Simulation summary

Task: estimate the r²SCAN+rVV10 result for a top Mg atom (originally bonded to 5 Cl) carrying 1 Br (the surface has 1 Cl fewer) on MgCl2(10-14) (1.56 nm² cell).
Answer: Bader charge of the Mg atom 1.73 e, outward displacement of the Mg atom 0.02 Å, length of the Mg atom's shortest bond to the surface 2.39 Å and number of the Mg atom's remaining bonds to the surface 4